- Ca5V3O13 (space group P63/m): DFT (r2SCAN) V/N 13.8 A^3/atom
- CaMg₃SiN₄ (space group #88): DFT (r2SCAN) total (electronic + ionic) dielectric constant 14.2